Computed values

r²SCAN+rVV10 gives the reaction O-Si(OEt)3* + O3 → O-Si(OEt)2(OCHMe-OOOH)* (oxidant's insertion; following O-H* + Si(OEt)4 → O-Si(OEt)3* + EtOH; the grafted Si is bonded to one O of the surface) on low-cristobalite SiO$_{2}$(101) with 4.9 single silanol groups per square nanometre (lateral cell area of 1.63 nm²) a new C-O bond length in the product of 1.41 Å and a new H-O bond length in the product of 0.98 Å.